Simulation summary

Ag2BaSrSb2 (space group P-4m2) by PBEsol (remark: doubtful) => harmonic mean of the directional hole effective masses 0.218 mₑ
Sn$_{2}$SrS$_{3}$ (space group No. 139) by r2SCAN => harmonic mean of the directional hole effective masses 0.093 mₑ, median energy of optical excitations 2.485 eV